First-principles data

Compound, Symmetry, Method, Permittivity at 633 nm (ε1), Permittivity at 633 nm (ε2)
CaTiVIr2, "I-4m2, No. 119", DFT (r2SCAN), 5.3, 16
Ca3MgCu, "P21/m, No. 11", DFT (r2SCAN), -10, 5.2